| crystal | case | functional | remark | result |
|---|---|---|---|---|
| amorphous Al2O3 with an unpassivated surface | ligand transfer O* + SO2Cl2 → O-SO2Cl* + Cl*, which hands Cl to a top Al atom (originally bonded to 3 O), 1.11 nm² supercell | transition-state theory on HSE06-D3(BJ)//r2SCAN+rVV10 | not checked against measurements; a higher saddle may lie on the way; one patch of a glass that a learned potential made | log10 of the rate of crossing the barrier in s⁻¹ (from the gas at 1 Torr, per free site, 150 °C) 2.3; log10 of the rate of crossing the barrier in s⁻¹ (from the gas at 1 Torr, per free site, 250 °C) 2.0; log10 of the rate of crossing the barrier in s⁻¹ (from the gas at 1 Torr, per free site, 350 °C) 1.8; log10 of the rate constant of crossing the barrier in s⁻¹ (from the adsorbed state, 150 °C) 3.9; log10 of the rate constant of crossing the barrier in s⁻¹ (from the adsorbed state, 250 °C) 5.8; log10 of the rate constant of crossing the barrier in s⁻¹ (from the adsorbed state, 350 °C) 7.2 |
| gas-phase dissociative ionization e⁻ + ZnEtPh → ZnPh + C2H5⁺ + 2 e⁻ | - | PBE0-D3(BJ)//ωB97X-D3(BJ) | not checked against measurements | thermochemical threshold energy at 0 K 10.90 eV |
| *CCHCH2CCCHCHC + *O → *CCHCHCCCH2CC + *OH on Ir(211) | - | harmonic transition-state theory on RPBE//rev-vdW-DF2 | - | log10 of the forward rate constant in s⁻¹ (200 °C, per site at unit coverages) -7.5; log10 of the forward rate constant in s⁻¹ (300 °C, per site at unit coverages) -3.9; log10 of the forward rate constant in s⁻¹ (400 °C, per site at unit coverages) -1.4; log10 of the backward rate constant in s⁻¹ (300 °C, per site at unit coverages) -7.4 |
| gaseous MoO2(acac)2⁻ | doublet, anion of: bis(acetylacetonato)dioxomolybdenum | ωB97X-D3(BJ) | - | Hirshfeld charge on the Mo atom 0.76 e; Hirshfeld charge on each lone O on the central Mo -0.48 e; Hirshfeld charge on each acetylacetonato ligand -0.40 e; Hirshfeld spin population on the Mo atom 0.71; Hirshfeld spin population on each lone O on the central Mo 0.08; Hirshfeld spin population on each acetylacetonato ligand 0.06 |
| clean Ru(0001) surface | reaction [C2H3O2]* + HfCpCl3 → Cl* + [C2H3O2]Hf(C5H5)Cl2* (HfCpCl3 = trichloro(cyclopentadienyl)hafnium) at a full inhibitor layer of acetic acid (bound by AcOH → C2H3O2* + ½ H2; 7.6 per nm²), A = 1.57 nm², P = 10 Pa | transition-state theory on rev-vdW-DF2//r2SCAN+rVV10 | not checked against measurements; a higher saddle may lie on the way; a product has no bond to the surface, and might desorb; with estimated vibrations | log10 of the reverse rate constant in s⁻¹ (250 °C) -16.5 |
| gaseous S(OtBu)2 | - | PBE0-D3(BJ) | - | dipole moment 1.15 D; HOMO energy -6.01 eV; computed HOMO-LUMO gap 5.81 eV; zero-point energy 664.4 kJ/mol; standard entropy at 298 K 478 J/(mol K); harmonic wavenumber of the strongest infrared band 877 cm-1 |
| the aqueous cleavage of the Si-N bond of Si(NH2)F2-NHSiH3 (a cluster model of silicon nitride) by water | 3 further explicit waters, in pure water, associative path | ωB97M-V/SMD//B3LYP-D4 | this method missed its lab check | electronic energy of the reactant complex relative to the separated reactants -24.4 kJ/mol; electronic energy of the first transition state relative to the separated reactants (Si-O forms) -17.4 kJ/mol; electronic energy of the first intermediate relative to the separated reactants (adduct) -34.1 kJ/mol; electronic energy of the second transition state relative to the separated reactants (H transfer) -15.4 kJ/mol; electronic energy of the second intermediate relative to the separated reactants (adduct) -30.1 kJ/mol; electronic energy of the third transition state relative to the separated reactants (2 H transfers) -25.2 kJ/mol |
| carbon-doped SiGe (F-43m) with a dopant concentration of 8.7×10²⁰ atoms/cm³ (3.7% of the germanium replaced) | neutral dopants arranged periodically in an ordered alloy, fixed undoped r2SCAN cell, without spin-orbit interaction | LAK on r2SCAN geometries | not checked against measurements | shift on doping of the lowest level into which the conduction band edge splits -0.071 eV; spectral weight of the lowest level into which the conduction band edge splits 71 %; shift on doping of the second-lowest level into which the conduction band edge splits 0.040 eV; spectral weight of the second-lowest level into which the conduction band edge splits 23 % |